Computed values

- N7 Ti4 V2 Zr1 in R3m, No. 160, +2% biaxial strain in the (0001) plane: PBE (remark: doubtful) energy relative to the unstrained structure 11.95 meV/atom
- Cd3 Se1 Te2 in P3m1, No. 156, at 1.5 GPa: SCAN calculated electronic band gap 0.71 eV
- O1 Sn1, freestanding sheet, -1.6% biaxial strain in its plane: HSE06@PBE electron affinity χ 2.76 eV
- Al1 Ga2 In3 N6 in P31m, No. 157: vdW-DF-cx harmonic average of the effective mass of holes over crystal directions 0.274 m_e
- Ag1 Ga1 S1 Se1 in I2₁2₁2₁, No. 24: SevenNet-0 (machine-learned potential) cell volume per atom 23.9 Å^3/atom
- C1 Si1 in Amm2, No. 38, +1% biaxial strain in the (001) plane: PBEsol unit cell dimension a 3.118 Å, b 6.349 Å, c-axis lattice parameter 8.911 Å, D_calc 3.019 g cm⁻³, mean NN distance 1.798 Å, shortest bond length from C to its first coordination sphere 1.647 Å [experiment: unstrained C1 Si1 (phase not stated): density = 3.22 g/cm³ (whisker)]
- Cd1 Mg1 O4 Zn2 in Pm, No. 6, +2% uniaxial strain along [001]: PBEsol calculated electronic band gap 0.66 eV
- Se in Pm3̄m, No. 221: LDA incompressibility 86 GPa [experiment: Se (phase not stated): bulk modulus = 9.1 GPa (298 K, isothermal)]
- spinel Ni₃S₄: RPBE N(E) within ~0.4 eV of EF 0.561 states/eV per atom
- Ag1 Al1 Te2 in P3m1, No. 156: SevenNet-0 (machine-learned potential) c44 6.66 GPa, polycrystalline Poisson's ratio ν (Hill average) 0.411, vL (polycrystal) 3.095 km/s, shear sound speed (polycrystalline) 1.203 km/s, Debye temperature from elastic constants 127.8 K
- C1 Ge1 Si2 in P3m1, No. 156, +2.4% uniaxial strain along [11-20]: PBEsol average Poisson strain -0.712 %
- Fe1 Ga1 O6 P2 in R3m, No. 160: MACE-MPA-0 (machine-learned potential) cell volume per atom 13.5 Å^3/atom
- AlGaN2 in P3m1: PET-MAD-S 1.6 (machine-learned potential) cell volume per atom 10.9 Å^3/atom
- ordered Si₀.₅Ge₂.₅N₄ in Pm, No. 6, +0.75% biaxial strain in the (001) plane: HSE06@PBE calculated smallest direct gap 3.958 eV
- Ag3 Sn2 Zn3 in Pmm2, No. 25: PBEsol D_calc 8.609 g cm⁻³, mean NN distance 2.745 Å, unit cell dimension a 4.362 Å, b 5.666 Å, c-axis lattice parameter 5.909 Å, d_avg (Zn site to first-shell neighbours) 2.868 Å
- Cs2HgS2O6 in R-3m: BLYP incompressibility 39 GPa